DFT results

We ran r2SCAN meta-GGA on β-GaSe (temperature: 600, carriers: electrons, doping: 19) and found that its thermoelectric power factor (PF) anisotropy ratio, best/worst axis, with electron doping optimised for the best axis (AMSET, T = 600 K) is 1.4, its maximum figure of merit zT under electron doping at 600 K using an assumed lattice thermal conductivity is 1.05, its deformation potential Ξ of the conduction band is 3.1 eV and its AMSET input high-frequency relative permittivity is 6.8.
We ran r2SCAN meta-GGA on chalcopyrite MgSiAs2 (I-42d) (temperature: 600, carriers: electrons, doping: 19) and found that its thermoelectric power factor (PF) anisotropy ratio, best/worst axis, with electron doping optimised for the best axis (AMSET, T = 600 K) is 1.3, its maximum figure of merit zT under electron doping at 600 K using an assumed lattice thermal conductivity is 0.48, its deformation potential Ξ of the conduction band is 2.7 eV and its AMSET input high-frequency relative permittivity is 8.7.
We ran r2SCAN meta-GGA on MgCdGe2P4 (No. 82) (temperature: 600, carriers: electrons, doping: 19) and found that its thermoelectric power factor (PF) anisotropy ratio, best/worst axis, with electron doping optimised for the best axis (AMSET, T = 600 K) is 1.1, its maximum figure of merit zT under electron doping at 600 K using an assumed lattice thermal conductivity is 1.54, its deformation potential Ξ of the conduction band is 1.9 eV and its AMSET input high-frequency relative permittivity is 9.5.
When pyrite-type CdSe2 (temperature: 600, carriers: electrons, doping: 19) is calculated with r2SCAN meta-GGA, the thermoelectric power factor (PF) anisotropy ratio, best/worst axis, with electron doping optimised for the best axis (AMSET, T = 600 K) is 1.0, the maximum figure of merit zT under electron doping at 600 K using an assumed lattice thermal conductivity is 0.65, the deformation potential Ξ of the conduction band is 2.5 eV and the AMSET input high-frequency relative permittivity is 8.9.
We ran r2SCAN meta-GGA on orthorhombic LaBO3 (temperature: 600, carriers: electrons, doping: 19) and found that its thermoelectric power factor (PF) anisotropy ratio, best/worst axis, with electron doping optimised for the best axis (AMSET, T = 600 K) is 2.8, its maximum figure of merit zT under electron doping at 600 K using an assumed lattice thermal conductivity is 0.02, its deformation potential Ξ of the conduction band is 4.1 eV, its AMSET input high-frequency relative permittivity is 3.6, its static dielectric constant used in AMSET is 14.1 and its effective polar optical phonon energy is 52 meV.
When SrLa2Se4 (No. 122) (temperature: 600, carriers: electrons, doping: 19) is calculated with r2SCAN meta-GGA, the thermoelectric power factor (PF) anisotropy ratio, best/worst axis, with electron doping optimised for the best axis (AMSET, T = 600 K) is 1.4, the maximum figure of merit zT under electron doping at 600 K using an assumed lattice thermal conductivity is 0.31, the deformation potential Ξ of the conduction band is 1.8 eV and the AMSET input high-frequency relative permittivity is 7.4.
We ran r2SCAN meta-GGA on ottemannite Sn2S3 (Pnma) (temperature: 600, carriers: electrons, doping: 19) and found that its thermoelectric power factor (PF) anisotropy ratio, best/worst axis, with electron doping optimised for the best axis (AMSET, T = 600 K) is 2.4, its maximum figure of merit zT under electron doping at 600 K using an assumed lattice thermal conductivity is 0.69, its deformation potential Ξ of the conduction band is 2.1 eV and its AMSET input high-frequency relative permittivity is 8.6.